Computed values

(010) AlGeSc surface [Cmcm], film 4.9 angstroms in thickness
functional: hybrid DFT (HSE06)
calculated band gap E_g: 0.00 eV